Task: estimate the hybrid DFT (HSE06) result for P on O's site in wurtzite ZnO [P63mc] (net spin 1 μB at charge 0 and 0 μB at charge -1) (remark: such energies were too low in their lab check).
Answer: vertical emission energy for radiative capture of an electron by the defect in charge state 0 0.12 eV, vertical defect-to-conduction-band transition energy, initial charge -1 1.37 eV, Eem for hole capture at q = -1 (vertical, if radiative) 1.17 eV and vertical photoionization energy for hole emission from charge state 0 2.43 eV

Task: estimate the HISS result for Au on Si's site next to Ge on Si's site in diamond cubic Si [Fd-3m] (net spin 3 μB at charge 0 and 2 μB at charge -1, in a metastable form at charge -1) (remark: the spin is unsure; the pair isn't bound at some charges; such values missed their lab check).
Answer: vertical emission energy for radiative capture of an electron by the defect in charge state 0 0.31 eV, vertical defect-to-conduction-band transition energy, initial charge -1 0.65 eV, Eem for hole capture at q = -1 (vertical, if radiative) 0.77 eV and vertical photoionization energy for hole emission from charge state 0 1.11 eV

Task: estimate the DD-r2SCAN result for Se replacing O (Se_O) in bixbyite indium oxide (net spin 1 μB at charge +1 and 0 μB at charge 0) (remark: one charge is never the lowest (negative U); such values missed their lab check).
Answer: vertical emission energy for radiative capture of an electron by the defect in charge state +1 0.36 eV and vertical defect-to-conduction-band transition energy, initial charge 0 2.68 eV

Task: estimate the HISS result for Mo replacing In (Mo_In) in ZB indium phosphide (net spin 2 μB at charge +1 and 1 μB at charge 0) (remark: such values missed their lab check).
Answer: vertical emission energy for radiative capture of an electron by the defect in charge state +1 0.43 eV, vertical defect-to-conduction-band transition energy, initial charge 0 0.65 eV, Eem for hole capture at q = 0 (vertical, if radiative) 1.08 eV and vertical photoionization energy for hole emission from charge state +1 1.30 eV

Q: What does HISS give for Pt on Zr's site in monoclinic ZrO2 [P21/c] (net spin 2 μB at charge +2 and 1 μB at charge +1) (remark: the same atoms are lower as another defect; such values missed their lab check)?
A: The vertical emission energy for radiative capture of an electron by the defect in charge state +2 is 4.61 eV.

Task: estimate the HISS result for Fe replacing Ti (Fe_Ti) in rutile titanium dioxide [P4₂/mnm, no. 136] (net spin 4 μB at charge 0 and 5 μB at charge -1) (remark: a lower electronic state was found; depends on the cell's size; such values missed their lab check).
Answer: vertical emission energy for radiative capture of an electron by the defect in charge state 0 2.00 eV

Task: estimate the hybrid DFT (HSE06) result for the Ca–vacancy complex (Ca_Hf–V_O) in monoclinic hafnium oxide [P2₁/c, no. 14] (on the O site with 3 Hf neighbours at a mean 2.08 Å, net spin 0 μB at charge 0 and 1 μB at charge -1, in a metastable form at charge -1) (remark: the host also self-traps holes; such energies were too low in their lab check).
Answer: Eem for hole capture at q = -1 (vertical, if radiative) 3.03 eV and vertical photoionization energy for hole emission from charge state 0 5.71 eV

Q: What does hybrid DFT (HSE06) give for a vacancy of Al in θ-Al2O3 [C2/m] (on the Al site with 4 O neighbours at a mean 1.77 Å, net spin 2 μB at charge -1 and 1 μB at charge -2, in a metastable form at charge -2) (remark: such energies were too low in their lab check)?
A: The vertical emission energy for radiative capture of an electron by the defect in charge state -1 is 2.88 eV, the vertical defect-to-conduction-band transition energy, initial charge -2 is 5.54 eV, the Eem for hole capture at q = -2 (vertical, if radiative) is 1.04 eV and the vertical photoionization energy for hole emission from charge state -1 is 3.70 eV.

Q: What does hybrid DFT (HSE06) give for the Ti–H complex (Ti_Al–Hᵢ) in 2H-aluminum nitride (net spin 1 μB at charge +1 and 0 μB at charge 0, in a metastable form at charge +1) (remark: one charge is never the lowest (negative U); such energies were too low in their lab check)?
A: The vertical emission energy for radiative capture of an electron by the defect in charge state +1 is 3.07 eV, the vertical defect-to-conduction-band transition energy, initial charge 0 is 5.27 eV, the Eem for hole capture at q = 0 (vertical, if radiative) is 0.32 eV and the vertical photoionization energy for hole emission from charge state +1 is 2.52 eV.

Task: estimate the HISS result for Co replacing La (Co_La) in hexagonal lanthanum oxide [P3̄m1, no. 164] (net spin 2 μB at charge -2 and 1 μB at charge -3) (remark: it has rearranged away from the named sites; a lower electronic state was found; the host also self-traps holes; such values missed their lab check).
Answer: Eem for hole capture at q = -3 (vertical, if radiative) 4.47 eV

Task: estimate the hybrid DFT (HSE06) result for the Si–vacancy complex (Si_Ga–V_Ga) in IGZO [P2/m, no. 10] (with its cations ordered, net spin 1 μB at charge -1 and 0 μB at charge -2, in a metastable form at charge -1) (remark: one charge is never the lowest (negative U); such energies were too low in their lab check).
Answer: vertical emission energy for radiative capture of an electron by the defect in charge state -1 0.52 eV, vertical defect-to-conduction-band transition energy, initial charge -2 2.44 eV, Eem for hole capture at q = -2 (vertical, if radiative) 0.58 eV and vertical photoionization energy for hole emission from charge state -1 2.50 eV

Task: estimate the DD-r2SCAN result for Sn replacing Y (Sn_Y) in bixbyite yttrium oxide (on the Y site with 6 O neighbours at a mean 2.28 Å, net spin 0 μB at charge +1 and 1 μB at charge 0) (remark: one charge is never the lowest (negative U); the host also self-traps holes; such values missed their lab check).
Answer: Eem for hole capture at q = 0 (vertical, if radiative) 3.47 eV

Task: estimate the hybrid DFT (HSE06) result for an O monovacancy (V_O) in rocksalt magnesium oxide (net spin 0 μB at charge +2 and 1 μB at charge +1) (remark: such energies were too low in their lab check).
Answer: vertical emission energy for radiative capture of an electron by the defect in charge state +2 2.72 eV, vertical defect-to-conduction-band transition energy, initial charge +1 5.19 eV, Eem for hole capture at q = +1 (vertical, if radiative) 1.35 eV and vertical photoionization energy for hole emission from charge state +2 3.82 eV

Q: What does HISS give for Tc replacing Si (Tc_Si) in β-silicon nitride [P6₃/m, no. 176] (net spin 1 μB at charge +2 and 2 μB at charge +1) (remark: such values missed their lab check)?
A: The vertical emission energy for radiative capture of an electron by the defect in charge state +2 is 5.48 eV and the vertical photoionization energy for hole emission from charge state +2 is 1.14 eV.

Task: estimate the hybrid DFT (HSE06) result for the Mg–H complex (Mg_Si–Hᵢ) in 4H-silicon carbide (on the quasi-cubic site of Si, net spin 2 μB at charge +1 and 1 μB at charge 0, in a metastable form at charge +1) (remark: such energies were too low in their lab check).
Answer: vertical emission energy for radiative capture of an electron by the defect in charge state +1 2.62 eV and vertical photoionization energy for hole emission from charge state +1 0.52 eV

Q: What does DFT (r2SCAN) give for the Sc–vacancy complex (Sc_Hf–V_O) in ordered Hf₀.₅Zr₀.₅O₂ [Pc, no. 7] (on the O site with 2 Hf + 2 Zr neighbours at a mean 2.19 Å, net spin 1 μB at charge -2 and 0 μB at charge -3, in a metastable form at charge -3) (remark: the pair isn't bound at some charges; one charge would lose its carrier to a band; the host also self-traps holes; such energies were too low in their lab check)?
A: The Eem for hole capture at q = -3 (vertical, if radiative) is 4.08 eV.